Calculated properties

LAK on r2SCAN geometries run on melt-quenched amorphous InGaZnO4 (quench rate 3 K/ps), Ga atom (bonded to 5 O; to 4 O without the defect; 3.71 Å from the defect) at an O vacancy holding two H (charge 0; as two H on metals; the missing O was bonded to 2 In and 1 Zn; nearest metals In at 2.0 Å, In at 2.1 Å, Zn at 2.2 Å, Ga at 2.9 Å and Zn at 3.3 Å) (remark: such values missed their lab check; a learned potential made the glass) finished: ⁷¹Ga NMR quadrupolar coupling parameter C_Q = -17.2 MHz